DFT results

Within r²SCAN, Sr2Sn3O8 in P63mc is found to have a highest phonon frequency of 654 cm-1, a highest longitudinal phonon frequency at gamma of 654 cm-1, a mean phonon frequency of 331 cm-1, a Debye temperature of the mean phonon frequency of 635 K, a widest phonon gap of 10 cm-1 and a zero point energy of 61.6 meV/atom.
Within r²SCAN and r²SCAN+rVV10, InGaCl$_{4}$ in Pnma (remark: has imaginary modes) is found to have an electronic permittivity of 3.33, a refractive index of 1.82, a birefringence of 0.051, a reflectance below the gap of 0.085, an electronic polarisability of 17.8 Å³ per formula unit and a highest polar longitudinal frequency of 396 cm-1.
Ni3Ti-type TiPd$_{3}$ was studied in r²SCAN, where its resistivity rise at 300 K equals 0.37 % per K, its resistivity at 77 K equals 5.1 μΩ cm, its resistivity of 8nm wire along best of three axes at 300 K equals 87 μΩ cm, its current weighted mean free path at 300 K equals 19 nm, its Drude lifetime at 300 K equals 25 fs and its electronic thermal conductivity by Wiedemann Franz at 300 K equals 20 W/(m K).
Within HSE06+SOC, holes in ZrOF2 in Pca21 is found to have a Seebeck coefficient at 900 K (doping 1e+18 per cm³) of 787 μV/K, a Seebeck coefficient at 900 K (doping 1e+19 per cm³) of 589 μV/K, a Seebeck coefficient at 900 K (doping 1e+20 per cm³) of 391 μV/K and a Seebeck coefficient at 900 K (doping 1e+21 per cm³) of 199 μV/K.